Simulation summary

We ran DD-r²SCAN on Nb on Hf's site next to interstitial H in monoclinic HfO2 [P21/c] (net spin 1 μB at charge +1 and 0 μB at charge 0, in a metastable form at charge +1) (remark: a lower electronic state was found; one vibration describes it poorly; the host also self-traps holes; such values missed their lab check) and found that its emission width at 0 K (hole capture at charge 0) is 0.55 eV.